First-principles data

DFT (r2SCAN) predicts that CoSi deposited on Si(100), with Pt segregated at the interface has an interface energy of 1.16 J/m². r2SCAN+rVV10 gives hexagonal AuSn(10-10) grown on trigonal BaZnO2(10-10) (remark: this method failed a lab check: work of separation) an ideal work of separation of 1.16 J/m². r2SCAN+rVV10 predicts that tetragonal CuAlS2(110) grown on cubic CaTe(100) has an ideal work of separation of 0.48 J/m², a minimum interfacial distance of 2.69 Å and an interface dipole potential step ΔV of 1.11 eV. r2SCAN+rVV10 gives tetragonal LaOF(001) grown on cubic TaC(100) (remark: this method missed its lab check) a clamped-ion relative permittivity of the film in the thickness direction of 3.15. r2SCAN with HSE06 band edges gives Ta2Si on Si(001), with segregated Ba (remark: this method failed its lab check) a Schottky barrier to the conduction band of 0.38 eV and a Schottky barrier to the valence band of 0.74 eV. r2SCAN+rVV10 predicts that SiO2(101) [P4_12_12] grown on hexagonal WN(0001) (remark: an idealized interface; this method failed its lab check) has an inverse interface capacitance 1/Ci (ions relaxed) of -1.4 m²/F and an EOT increase with ions allowed to relax of -0.5 Å. a dielectric-dependent hybrid + SOC gives the β-AlGaO3/β-AlGa0.75In0.25O3 heterojunction on β-Ga2O3(001) a CBO (β-AlGa0.75In0.25O3 − β-AlGaO3) of -0.376 eV, a calculated band gap of β-AlGaO3 of 6.044 eV and a calculated band gap of β-AlGa0.75In0.25O3 of 5.706 eV. r2SCAN+rVV10 predicts that I41/amd WB(001) on Pnma YF3(010) (remark: this method failed a lab check: work of separation) has an ideal work of separation of 0.36 J/m². r2SCAN+rVV10 with HSE06 band edges predicts that Fm-3m CsF(100) on P2/c MgWO4(010) has a VBO (CsF − MgWO4) of -0.75 eV and a CBO (CsF − MgWO4) of 1.78 eV. HSE06 + SOC predicts that the Al0.875In0.125P/Al0.9375In0.0625As heterojunction on GaAs(001) has a CBO (Al0.9375In0.0625As − Al0.875In0.125P) of 0.338 eV, a VBO (Al0.875In0.125P − Al0.9375In0.0625As) of -0.364 eV, a calculated band gap of Al0.875In0.125P of 1.949 eV and a calculated band gap of Al0.9375In0.0625As of 1.923 eV. r2SCAN+rVV10 with HSE06 band edges predicts that Al(111) deposited on fluorite-structured CaF2(110) has a Schottky barrier to the conduction band of 2.79 eV. r2SCAN+rVV10 with HSE06 band edges gives Pnma YScO3(110) on Cmc21 Ca3Ti2O7(110) a VBO (YScO3 − Ca3Ti2O7) of 0.47 eV and a CBO (YScO3 − Ca3Ti2O7) of 2.75 eV. r2SCAN with HSE06 band edges predicts that NbB2 on AlGaN2(000-1) (remark: this method failed its lab check) has a Schottky barrier to the conduction band of 1.92 eV and a Schottky barrier to the valence band of 2.26 eV. r2SCAN+rVV10 predicts that cubic PrHg(110) grown on cubic CdSe(110) (remark: this method failed a lab check: work of separation) has an ideal work of separation of 1.45 J/m². r2SCAN with HSE06 band edges gives LaIr5 deposited on 3C-SiC(100) (remark: this method failed its lab check) a Schottky barrier to the conduction band of 0.49 eV and a Schottky barrier to the valence band of 1.73 eV. DFT (r2SCAN) gives Ir2Si deposited on diamond(111) an interface energy of 3.26 J/m². r2SCAN+rVV10 with HSE06 band edges predicts that hexagonal WS2(0001) with an orthorhombic Y3Ge4(001) overlayer (remark: this method failed a lab check: a barrier's change between two metals on one substrate) has a Schottky barrier to the conduction band of 0.37 eV and a Schottky barrier to the valence band of 1.14 eV. r2SCAN with HSE06 band edges predicts that Fe2P deposited on ZnO(0001) (remark: this method failed its lab check) has a Schottky barrier to the conduction band of 0.26 eV and a Schottky barrier to the valence band of 2.23 eV. DFT (r2SCAN) gives crystalline Mo3ScN4 on an a-HfO2 substrate, with 4.5 interfacial O atoms per nm² (remark: a learned potential made the glass; this method failed its lab check) an EWF of 5.195 eV. r2SCAN+rVV10 gives Sr(001) deposited on Ti-terminated Mn5Si3-structured Ti5Si3(0001) an ideal work of separation of 1.46 J/m², a work of adhesion (limited to the metal's work of cohesion) of 0.84 J/m², a wetting angle θ of 0 deg and an equilibrium interfacial distance d0 of 1.97 Å. r2SCAN with HSE06 band edges predicts that crystalline Ta3MoN4 on amorphous ZrO2 with 4.5 O/nm² between them (remark: a learned potential made the glass; doubtful) has a Schottky barrier to the valence band of 3.52 eV. r2SCAN+rVV10 predicts that hexagonal Cd(0001) grown on cubic CsBr(110) (remark: this method failed a lab check: work of separation) has an ideal work of separation of 0.34 J/m². r2SCAN+rVV10 with HSE06 band edges gives the orthorhombic LaLuO3(100)/cubic MgAl2O4(110) heterointerface a VBO (LaLuO3 − MgAl2O4) of 0.53 eV and a CBO (LaLuO3 − MgAl2O4) of -0.18 eV. DFT (r2SCAN) gives Mo3Si deposited on Si(100) an interface energy of 1.53 J/m².